DFT results

Compound  Space group  Case  Method  Remark  Result  experimental value
In3Ga5NAs7  P1, triclinic  -  r2SCAN meta-GGA  -  atomic volume 21.4 Å³/atom  -
η2-AlCu  C2/m  Ga substituting for Cu (site 2 of 3), 20% Ga  PBEsol+D3(BJ)  -  near-Fermi-level density of states (DOS, window half-width ≈ 0.4 eV) 0.292 states/eV per atom  -
TiAg2  P6/mmm, hexagonal  (10-11) surface plane, 4.5 Å film  HSE06 hybrid DFT  -  E_vac − E_F 4.09 eV  -
CaCdI4  C2/m, monoclinic  Te_I center (next to 1 Ca and 2 Cd), 1 in 24  rVV10  -  substitution energy E_sub 2.18 eV  -
ReO3-type WO3  -  Cu_W center, 25% Cu  r²SCAN+rVV10  doubtful: a missing or small moment may come from starting with too little spin, or none  calculated occupied-unoccupied gap 0.000 eV  -
RbScTe2  R-3m  (11-20) surface, 8.5 Å film  HISS  -  CBM depth below vacuum 2.49 eV  -
ZrCuSi2  P4/nmm, tetragonal  V_Zr[0] center, 32-atom cell, from the pure elements  r2SCAN meta-GGA  -  formation energy E_f 5.06 eV  -
ordered Cd0.875Zn0.125Se  Cm, monoclinic  -  HSE06 hybrid DFT  -  calculated largest energy gap near the Fermi level 1.565 eV; calculated occupied-unoccupied gap 1.565 eV  -
1T-PtS2  P-3m1, trigonal  Cd_Pt center, 1 in 9  HSE06 hybrid DFT  -  calculated largest energy gap near the Fermi level 0.630 eV; calculated occupied-unoccupied gap 0.000 eV  undoped PtS2 (P-3m1): band gap 0.95 eV
LaCoPbGeSi  Imm2  -  AM05  -  atomic volume 20.0 Å³/atom  -
Sn2GeS2Se4  -  sheet  r²SCAN+D3(BJ)  -  electron effective mass 0.38 m_0  -
ordered Hf0.4Zr0.6Se0.8Te1.2  Cm, monoclinic  -  r2SCAN meta-GGA  -  near-Fermi-level density of states (DOS, window half-width ≈ 0.4 eV) 0.204 states/eV per atom  -
ScPdNi4  F-43m, cubic  -  DFT-LDA  doubtful: it includes the strain energy of another functional's geometry  heat of formation -0.40 eV per atom  -
MnIr3  P-6m2, hexagonal  (11-20) surface plane, 8.0 Å film  GGA-PBEsol  doubtful  E_vac − E_F 4.83 eV  -
Na2Fe2OSe2  I4/mmm, tetragonal  -  r2SCAN meta-GGA  -  calculated electronic band gap 0.00 eV  -
FrCrSe2  R3m, rhombohedral  -  GGA-PBEsol  -  highest spin magnetic moment among all atomic sites 3.015 μB  -
Eu2H3Br  P-3m1, trigonal  He_i[0] center, 24-atom cell, from the pure elements  PET-OMat-S+D3(BJ) (machine-learned potential)  -  formation energy E_f 0.41 eV  -
PdCl2  -  V_Pd[0] center in a sheet, 36-atom cell  r2SCAN meta-GGA  -  CBM depth below vacuum 6.29 eV  -
HfPd6Al  P4/mmm  -  r2SCAN meta-GGA  -  near-Fermi-level density of states (DOS, window half-width ≈ 0.4 eV) 0.407 states/eV per atom  -
NiSe2O5  C2/c, monoclinic  -  r2SCAN meta-GGA  -  lattice parameter a 7.919 Å; lattice constant b 10.47 Å; unit cell dimension c 5.711 Å  -
LaIrAs2  R-3m, rhombohedral  (11-20) surface plane, 10.2 Å film  GGA-PBEsol  -  surface energy 1.27 J/m^2  -
La2PdZn4Ga3  P-4m2  neutral La vacancy, 30-atom cell, from the pure elements  HSE06 hybrid DFT  doubtful: it includes the strain energy of another functional's geometry  formation energy E_f 4.27 eV  -
TaCo6Si6  P6/mmm  (10-11) surface, 7.3 Å film  HISS  doubtful: it includes the strain energy of another functional's geometry  surface energy 2.61 J/m^2  -
Nb4NiInC2  P-6m2  -  MACE-MPA-0 (machine-learned potential)  -  Voigt–Reuss–Hill shear modulus 57.64 GPa; VRH Young's modulus 154.9 GPa; stiffness matrix element C11 251.9 GPa; stiffness matrix element C12 115.7 GPa; stiffness matrix element C13 126.5 GPa; stiffness matrix element C33 243.5 GPa  -
Y4Ir4Ga  C2/m, monoclinic  Ir_i[0] center, 27-atom cell, from the pure elements  SevenNet-l3i5 (machine-learned potential)  -  formation energy E_f 1.41 eV  -
Hf4CoBi2  I4/mcm, tetragonal  (1 0 1) surface plane, 11.5 Å film  r²SCAN+rVV10  -  E_vac − E_F 3.61 eV  -
Sc6Zn5Sn  -  (010) slab, about 7 Å thick ({110} on the underlying cubic axes)  HSE06 hybrid DFT  -  calculated electronic band gap 0.00 eV  -
Rh8Al5Ga3  P1  -  PBEsol+DMFT  -  largest persistent d-electron local moment in the paramagnet 0.048 μB; largest unscreened (instantaneous) d-shell local moment 1.148 μB  -
AgIn3As2Se2  P-4m2, tetragonal  -  GGA-PBEsol  -  calculated occupied-unoccupied gap 0.000 eV  -
Y4CuZn2Ga  R-3m, rhombohedral  Mg_Zn center, 1 in 8  r²SCAN+SOC  -  substitution energy E_sub 0.67 eV  -
CuInCr4Se8  I-4m2, tetragonal  -  PBEsol+DMFT  -  largest persistent d-electron local moment in the paramagnet 3.191 μB; largest unscreened (instantaneous) d-shell local moment 3.412 μB  -
Sc3Rh2  -  (0001) slab, about 11 Å thick  PBEsol+DMFT  -  largest persistent d-electron local moment in the paramagnet 0.000 μB; largest unscreened (instantaneous) d-shell local moment 1.169 μB; ratio of the quasiparticle effective mass to the band mass 1.007  -